Computed values

CsCl-type CdLu, (1 1 0) face, 7.7 Å film
functional: r²SCAN
work function Φ: 3.96 eV

Ge2IrLa, (001)-oriented film, about 9 Å thick
functional: PBEsol
work function Φ: 4.06 eV

CuIn, (10-10)-oriented film, about 11 Å thick, with Al for the outermost In
functional: r²SCAN
work function Φ: 4.55 eV

MoRh3Zn2 (P4/mmm, tetragonal), (1 0 1) face, 5.4 Å film
functional: r2SCAN+SOC
work function Φ: 4.20 eV

TiMoReS6 (Cm), sheet, 1 layer
functional: HSE06+D3(BJ)
work function Φ: 5.59 eV

In2IrRh (Fm-3m, cubic), (1 1 0) face, 4.5 Å film
functional: HISS+SOC
work function Φ: 4.62 eV

AsLaORu (P4/nmm, tetragonal), (1 0 0) face, 8.2 Å film
functional: v2-sregTM
work function Φ: 3.68 eV

CrNi2 (I4/mmm, tetragonal), (0 0 1) face, 16.0 Å film
functional: PBEsol
work function Φ: 4.57 eV